Calculated properties

GaAs (F4̄3m, no. 216), antiphase domain boundary on (110), after a lateral shift from the ideal structure by DFT-r2SCAN (remark: not checked against measurements) => planar fault energy 489 mJ/m²
Ru (P6₃/mmc, no. 194), (0001) intrinsic stacking fault with ...ABABCACA... stacking, εzz = +3% (z ∥ plane normal), enthalpy at the corresponding fixed σzz by DFT-r2SCAN (remark: not checked against measurements) => planar fault energy 508 mJ/m²
BAs (F4̄3m, no. 216), (111) intrinsic stacking fault, 3% compressive strain normal to the plane, including the work done against the constant normal stress by DFT-r2SCAN (remark: not checked against measurements) => planar fault energy 119 mJ/m²
RuAl (Pm3̄m, no. 221), antiphase domain boundary on (110), R = 1/2[11̄1], after in-plane translation from the ideal configuration, in-plane biaxial strain ε = −2% by PBEsol on r²SCAN geometries (remark: the same calculation in r2SCAN missed its lab check) => planar fault energy 542 mJ/m²
BN (F4̄3m, no. 216), antiphase domain boundary on (110), laterally shifted from the ideal geometry, p = 2×10²⁰ cm⁻³ by LDA on r²SCAN geometries (remark: not checked against measurements) => planar fault energy 5875 mJ/m²
BP (F4̄3m, no. 216), antiphase domain boundary on (112), per-boundary average, two distinct boundaries by HSE06 on r²SCAN geometries (remark: not checked against measurements) => planar fault energy 1060 mJ/m²
ZnSe (F-43m), intrinsic stacking fault on (111), in a short supercell by DFT-r2SCAN (remark: this method missed its lab check on alloys) => planar fault energy 18.5 mJ/m²
GaN (P63mc), inversion domain boundary of the type IDB* on (10-10), with 2×10²⁰ free electrons per cm³ by HSE06 on r²SCAN geometries (remark: not checked against measurements; the cell has little or no gap) => planar fault energy 310 mJ/m²
I2 basal stacking fault on (0001) in an hcp Ru₀.₅Re₀.₅ random solid solution, without solute segregation by RPBE on r²SCAN geometries (remark: the same calculation in r2SCAN missed its lab check) => fault energy γ 487 mJ/m²
ZnTe (F4̄3m, no. 216), (111) intrinsic stacking fault, hole concentration 2×10²⁰ cm⁻³ by LDA on r²SCAN geometries (remark: not checked against measurements) => planar fault energy 24.2 mJ/m²
RuTi (Pm-3m), antiphase boundary on (110), with a shift of 1/2[1-11] by PBEsol on r²SCAN geometries (remark: the same calculation in r2SCAN missed its lab check) => planar fault energy 1296 mJ/m²
NiAl (Pm3̄m, no. 221), antiphase domain boundary on (110), R = 1/2[11̄1], after in-plane translation from the ideal configuration, in-plane biaxial strain ε = −2% by PBEsol on r²SCAN geometries (remark: the same calculation in r2SCAN missed its lab check) => planar fault energy 526 mJ/m²
GaP (F4̄3m, no. 216), (111) intrinsic stacking fault, in-plane biaxial strain of +2% (positive = tensile) by PBEsol on r²SCAN geometries (remark: not checked against measurements) => planar fault energy 54.5 mJ/m²
SiC (F4̄3m, no. 216), antiphase domain boundary on (110), laterally shifted from the ideal geometry, under 2% biaxial tension in the fault plane by DFT-r2SCAN (remark: not checked against measurements) => planar fault energy 2090 mJ/m²
InAs (F-43m), coherent twin boundary on (111), a rotation twin, with 2×10²⁰ free holes per cm³ by PBEsol on r²SCAN geometries (remark: not checked against measurements) => planar fault energy 15.6 mJ/m²
Ge (Fd3̄m, no. 227), coherent (111) twin boundary, at an electron carrier density ne of 10×10^20 cm^-3 by DFT-r2SCAN (remark: not checked against measurements) => planar fault energy 22.7 mJ/m²